Computed values

r2SCAN predicts that Ir7Mg in Fm-3m has a volumetric mass density of 19.95 g/cm^3, a decomposition energy ΔEd (compound minus competing phases) of -15 meV per atom, a cohesive energy of 6.60 eV per atom and a density of states at the Fermi energy of 0.73 per eV per atom.

r2SCAN predicts that a dilute Sn solute in AlHf4N3 in P63/mmc has an enthalpy of solution of Sn substituting for Al of -0.37 eV, a solution energy of Sn on the Al site at saturation of 0.10 eV and a misfit volume of substitutional tin on the aluminum sublattice of 3.2 Å^3.

r2SCANh gives FO5TiTlW in Ima2 a magnetization M of 0.00 μ_B/atom.

r2SCAN+rVV10 predicts that ordered Sc2Te2.5Se0.5 in C2/m has a mean atomic volume of 28.5 Å^3/atom.

r2SCAN with independent particles and HSE06's gap, at long wavelengths gives BCaGaO4 in Ccc2 (gap: HSE06, wavelength: 589, thickness: 500) a long-wavelength refractive index (IPA) of 1.62 and an IPA birefringence Δn(0) in the static limit of 0.029.

rev-vdW-DF2 predicts that Nb3Te in P4/nmm has a mean atomic volume of 20.6 Å^3/atom.

r2SCAN predicts that a monazite-type thorium silicate(100) slab has a surface formation energy of 0.90 J m-2.

r2SCAN predicts that cubic strontium nickelate has a modulus of rigidity of 71 GPa and an E of 186 GPa.

G0W0@r2SCAN (with r2SCAN's spin-orbit coupling added) predicts that ClF3NaSb in Pbca has a calculated minimum direct band gap (G0W0+SOC) of 7.42 eV and a lowest direct bandgap relative to the fundamental bandgap (one-shot GW with spin-orbit interaction) of 0.07 eV.

r2SCAN gives a Ge4Nb5(121) slab in Pnma a surface formation energy of 1.60 J m-2.

HSE06 gives Ba8Zr3Sb4O24 in I4/mmm a HSE06 Fermi surface complexity factor for electrons of 1.1, a HSE06 electron effective mass along the lightest direction of 0.46 mₑ, an effective mass m* of electrons along the axis of largest mass from the HSE06 hybrid functional of 1.16 mₑ, a smallest HSE06 direct gap between the first and second conduction bands near the band edge of 0.57 eV, an assured electron Fermi-surface complexity factor Nv*K* at the HSE06 level of 1.1 and an assured electron density-of-states effective mass (HSE06) of 0.62 mₑ.

r2SCAN+rVV10 predicts that a Bi12Ir4Sr(110) slab in Im-3 has an E_vac − EF of 4.40 eV.